DFT results

cobalt [#194], ledge along [0001] on the (101̄0)-oriented surface, unreconstructed, one layer high; r2SCAN+rVV10 on rescaled PBEsol geometries (remark: this method missed its lab check); step energy per unit length normalized to that of the step along [1̄21̄0] 0.94; step formation energy β per unit length extrapolated to infinite terrace width from 3.7–13.5 Å wide terraces 122.3 meV/Å